Q: What does r2SCAN give for an In atom (with a share of the trapped electrons; neighbours O at 2.20, 2.21, 2.23, 2.25 and 2.25 Å; nearest metal In at 2.78 Å; 2.31 Å from the defect) at interstitial H (charge -1; as a hydroxyl; nearest metals Zn at 2.2 Å, In at 2.3 Å, In at 2.6 Å, In at 2.8 Å and In at 3.4 Å) in amorphous ternary oxide containing indium and zinc in a mole ratio of 5 to 1 (remark: such values missed their lab check, which had only other elements; a learned potential made the glass; it may ionize in a larger cell; metals trap two of the electrons, and in HSE06 such forms are almost never as stable as charge +1)?
A: The indium-115 quadrupolar coupling C_Q is 196 MHz and the electric-field-gradient (EFG) asymmetry η is 0.10.

Q: What does r2SCAN give for an In atom (bonded to 6 O; 3.68 Å from the defect) at an O vacancy (charge 0; the missing O was bonded to 3 In; nearest metals In at 1.6 Å, In at 2.0 Å, In at 2.4 Å, Zn at 3.1 Å and In at 3.5 Å) in amorphous ternary oxide containing indium and zinc in a mole ratio of 2 to 1 (remark: not checked against measurements; a learned potential made the glass; with the core hole its sign may differ)?
A: The initial-state In 1s core-level shift (CLS) from the mean In binding energy in the defect-free film is 0.02 eV and the ΔE_B(In 1s, initial state) with respect to the same site in the defect-free cell is -0.09 eV.

Q: What does PBE0-D3(BJ)//ωB97X-D3(BJ) (ωB97X-V for some structures) give for the reactant complex of the gas-phase abstraction Ru(chd)(CO)3 + Br → Ru(cyclo[CH2CHCHCHCHCH])(CO)3 + HBr (doublet; chd: 1,3-cyclohexadiene) (remark: not checked against measurements)?
A: The H_rel (298 K, separated reactants as zero) is -94.4 kJ/mol.

When Pt (fcc, Fm-3m) is measured, the work function is 5.65 eV (polycrystal).
Q: What does LDA on rescaled PBEsol geometries give for the Pt(553) surface in Fm3̄m (vicinal to (111), no surface reconstruction) (remark: not checked against measurements)?
A: The work function is 5.85 eV.

Task: estimate the RPBE//r²SCAN+rVV10 result for the etch step F2(g) → 2 F (together on a further Ge), with the surface's Ge-Ge parted (the first reaction of F2 near the Ge-Ge dimer bond of (*Ge)2(*GeH)GeF) on Ge(100)-(2×1), with one H on each dimer atom (1.28 nm² cell) (remark: not checked against measurements; a state is metallic, and so sensitive to the k-mesh; a state may be no true minimum; a structure isn't fully relaxed).
Answer: adsorption energy of the pre-reaction complex (negative if exothermic) -0.09 eV

Task: estimate the HSE06 result for a titanium–sodium defect pair (Ti(Mg)–Na(Mg)) in rock salt MgO (minimum-energy configuration at every charge state) (remark: not checked against measurements).
Answer: acceptor ionization energy (0/-) 5.38 eV, shift per unit pressure of the (0/-1) defect level measured from the valence band edge, E_T − E_V 20 meV/GPa and pressure coefficient of E_C − ε(0/-1) 45 meV/GPa

Task: estimate the r²SCAN+rVV10 result for the reaction O-H* + MoO2Cl2 → O-MoO2Cl* + HCl (first ligand exchange) on monoclinic HfO₂(1̄11) hydroxylated to 2.3 terminal OH/nm² and 2.3 bridging OH/nm², with 2.3 H₂O/nm² (1.31 nm² surface cell) (remark: includes a rearrangement of the surface; other bonds change too).
Answer: vibrational zero-point contribution to the adsorption energy ΔE_ads in the pre-reaction complex 0.03 eV

Q: What does transition-state theory on HSE06-D3(BJ)//r²SCAN+rVV10 give for the reaction O-Ti(OEt)3* + H → O-Ti(OEt)2* + EtOH (ligand's removal by a hydrogen atom; following O-H* + Ti(OEt)4 → O-Ti(OEt)3* + EtOH; the grafted Ti is bonded to one O of the surface) on α-cristobalite SiO₂(101) surface with 4.9 single silanol groups/nm² (1.63 nm² surface cell) (remark: not checked against measurements)?
A: The log10 of the gas-surface reaction rate per available site (s⁻¹) at a reactant partial pressure of 1 Torr and 100 °C is 0.3, the log10 of the gas-surface reaction rate per available site (s⁻¹) at a reactant partial pressure of 1 Torr and 200 °C is 1.2, the log10 of the gas-surface reaction rate per available site (s⁻¹) at a reactant partial pressure of 1 Torr and 300 °C is 1.8 and the log10 of the gas-surface reaction rate per available site (s⁻¹) at a reactant partial pressure of 1 Torr and 400 °C is 2.2.

Task: estimate the r²SCAN+rVV10 with HSE06 band edges result for an arsenic-for-germanium substitution in Ge₄SeS₃ in P1̄ (ordered alloy, site 2i, nearest neighbors S ×2 and Se ×1, mean distance 2.47 Å, μ set to pure-element values) (remark: not checked against measurements).
Answer: formation energy with the Fermi level at midgap 0.94 eV and defect charge state q (E_F at midgap) 1 e

Q: What does HSE06 ΔSCF on r²SCAN+rVV10 geometries give for a Cl atom (bonded to Al, and to Ga of the surface) of intact adsorbed AlMe2Cl on clean GaN(101̄0) surface (at a coverage of 1.01/nm²) (remark: not checked against measurements; at best metastable, as a reacted form is lower)?
A: The core-level Cl 2p3/2 binding-energy shift relative to Cl bonded to Al in gaseous AlMe2Cl is -0.99 eV.

Task: estimate the r2SCAN result for a Zn atom (bonded to 3 O; to 4 O without the defect; 2.60 Å from the defect) at an O vacancy (charge +2; the missing O was bonded to 1 In and 3 Zn; nearest metals Zn at 2.2 Å, Zn at 2.2 Å, In at 2.6 Å, Zn at 2.6 Å and Zn at 3.5 Å) in amorphous ternary oxide containing indium and zinc in a mole ratio of 1 to 3 (remark: not checked against measurements; a learned potential made the glass; without the cell's charged background, about 0.2 eV higher per unit of positive charge; with the core hole its sign may differ).
Answer: initial-state Zn 1s core-level shift (CLS) from the mean Zn binding energy in the defect-free film 0.81 eV and ΔE_B(Zn 1s, initial state) with respect to the same site in the defect-free cell 0.95 eV

Task: estimate the HSE06 result for a vanadium-for-yttrium substitution in C-type Y₂O₃ (minimum-energy configuration at every charge state) (remark: the supercell may bias an open shell's anisotropy; a doubtful electronic state; not checked against measurements).
Answer: ΔE^f (q = 0, hydrostatic, ΔV/V_0 = -1.5%) -174 meV, ΔE^f (q = 0, hydrostatic, ΔV/V_0 = +1.5%) 166 meV, strain-induced change in formation energy of the defect in charge state 0, most favourable orientation, (001) biaxial strain of -2% -258 meV, strain-induced change in formation energy of the defect in charge state 0, most favourable orientation, (001) biaxial strain of +2% 195 meV, ΔE_form (-1% strain, uniaxial stress ∥ [110], q = 0, most stable orientation) -70 meV and ΔE_form (+1% strain, uniaxial stress ∥ [110], q = 0, most stable orientation) 29 meV

Q: What does r²SCAN+rVV10 give for antipolar orthorhombic ZrO₂ (space group Pbca) in which lanthanum substitutes for 6.25% of the cations and chlorine for 3.12% of the anions (fully relaxed Zr₃₀La₂O₆₂Cl₂ supercell, one special quasi-random structure)?
A: The La effective coordination number is 7.1, the average bond length l_av of La is 2.414 Å, the Zr effective coordination number is 6.6, the average bond length l_av of Zr is 2.155 Å, the O effective coordination number is 3.4 and the average bond length l_av of O is 2.158 Å.

Q: What does rev-vdW-DF2 give for the band of the C-H stretch of CH3 bonded to N (one mode per cell) at the reacting site after the step O-H* + Hf(NMe2)4 → O-Hf(NMe2)3* + HNMe2 on fully OH-covered Si-face 4H-SiC(0001) surface (one OH on each surface Si) (1.0 nm² supercell) (remark: an idealized termination; the product may have lower forms)?
A: The harmonic wavenumber is 3071 cm-1.

Q: What does r2SCAN give for interstitial O in amorphous In-Ga oxide (In:Ga = 1:1) (at a site where it rests at charge 0 as a peroxide ion, with O bonded to Ga at 2.00 Å, In at 2.16 Å, and O bonded to In at 2.22 Å, In at 2.34 Å, In at 2.53 Å, Fermi level at the conduction band minimum, against ½O2) (remark: a learned potential made the glass; not checked against measurements, and a related check on crystals missed; a single hole may be bound too weakly; one site in one model; includes a lasting rearrangement of the glass)?
A: The formation energy at charge -1 is 0.16 eV.

Q: What does transition-state theory with Eckart tunneling on ωB97M-V//ωB97X-D3(BJ) give for the gas-phase protolysis Sc(MeCp)3 + N2H4 → Sc(NH2NH)(MeCp)2 + MeCpH (MeCpH: 1-methylcyclopentadiene) (remark: this method missed its lab check on rates)?
A: The base-10 logarithm of the limiting high-pressure rate constant k_∞ in cm³ molecule⁻¹ s⁻¹ at 100 °C is -18.5, the base-10 logarithm of the limiting high-pressure rate constant k_∞ in cm³ molecule⁻¹ s⁻¹ at 200 °C is -17.8, the base-10 logarithm of the limiting high-pressure rate constant k_∞ in cm³ molecule⁻¹ s⁻¹ at 300 °C is -17.3 and the base-10 logarithm of the limiting high-pressure rate constant k_∞ in cm³ molecule⁻¹ s⁻¹ at 400 °C is -16.9.

Task: estimate the optB88-vdW//rev-vdW-DF2 result for incoming H atom adsorbed on Rh(111) with 9.9 F per nm² already on the surface (1.01 nm² surface supercell) (remark: the same calculation in rev-vdW-DF2 missed its lab check on clean surfaces).
Answer: reaction energy of formation from gaseous H₂ -0.27 eV and change in E_ads with respect to the pristine surface (positive = less strongly bound) 0.19 eV

Q: What does G0W0@ωB97X-D3(BJ)//ωB97X-D3(BJ) give for gaseous Hf(OEt)3 (name: triethoxohafnium) (remark: not checked against measurements)?
A: The ionization energy of occupied level 13, counted from the highest, degenerate levels grouped is 16.0 eV, the ionization energy of occupied level 14, counted from the highest, degenerate levels grouped is 20.0 eV, the ionization energy of occupied level 15, counted from the highest, degenerate levels grouped is 20.2 eV, the ionization energy of occupied level 16, counted from the highest, degenerate levels grouped is 23.7 eV, the ionization energy of occupied level 17, counted from the highest, degenerate levels grouped is 29.9 eV and the ionization energy of occupied level 18, counted from the highest, degenerate levels grouped is 39.3 eV.

Task: estimate the rev-vdW-DF2 result for Ru(tmm)(CO)3 adsorbed on Ru(10-15) precovered with 11.8 H per nm² (1.69 nm² cell, tmm: trimethylenemethane) (remark: this method missed its lab check on clean surfaces; a ligand is bound by another atom than usual; it may split as it lands).
Answer: change in E_ads with respect to the pristine surface (positive = less strongly bound) 1.29 eV

Task: estimate the RPBE result for B diffusion along the Σ19 (116)[1-10] symmetric tilt grain boundary in bcc W (remark: the same calculation in r2SCAN missed its lab check; may depend on the cell's width).
Answer: B interstitial migration barrier along [331̄] 3.46 eV

Q: What does HSE06 on r²SCAN+rVV10 geometries give for monoclinic ZrO₂, space group P21/c, doped with gallium (12.5% of cation sites) and containing 3.12% compensating oxygen vacancies (ε_xx = ε_yy = 0% referred to the polar phase's (001) plane, this phase's own lowest-energy orientation, one SQS realization, Zr₂₈Ga₄O₆₂) (remark: not checked against measurements; the polar phase is strongly distorted)?
A: The shift of the highest occupied level from its position in the polar Pca2_1 film, using anion alignment is -0.06 eV and the conduction band minimum relative to that of the polar Pca21 film (aligned at the anions) is -0.22 eV.

Task: estimate the PBEsol on HSE06 geometries result for a hafnium–gallium defect pair (Hf(Al)–Ga(Al)) in wurtzite AlN (charge 0, spin 1/2, about C1 symmetry, nucleus: N with 4 Al at 1.87 to 1.90 Å, 3.56 Å from the atom with the most spin).
Answer: a_iso(¹⁴N) 28.3 MHz, ¹⁴N anisotropic hyperfine constant b (A∥ = a + 2b) 1.44 MHz and site spin magnetisation (Voronoi-cell integration) 0.045 electrons

Q: What does r2SCAN give for an iridium-for-tantalum substitution in TaC in Fm3̄m (remark: not checked against measurements)?
A: The solution energy of Ir relative to bulk Ir and bulk Ta is 4.34 eV.

Q: What does PBEsol give for helium diffusing interstitially in cubic GaP (path: the lowest for long-range travel, charge 0) (remark: not checked against measurements)?
A: The migration barrier is 0.70 eV, the ΔV_m (> 0 if the migration barrier rises under compression) is 2.4 Å^3, the dE_m/dε for in-plane biaxial strain, (001) plane (ε > 0 in tension) is -14 meV/%, the smallest signed change in migration barrier per unit tensile strain over all orientations, uniaxial stress along [110] is -25 meV/% and the maximum strain derivative of the migration barrier over orientations, uniaxial stress along [110] (tensile strain positive) is 11 meV/%.